Rb<sub>2</sub>AsH [Cmcm], K substituting for Rb, 1 in every 16 substituted
functional: HSE06 hybrid DFT
calculated widest gap in the density of states around E<sub>F</sub>: 1.626 eV
calculated energy of the lowest unoccupied state relative to the highest occupied state: 1.626 eV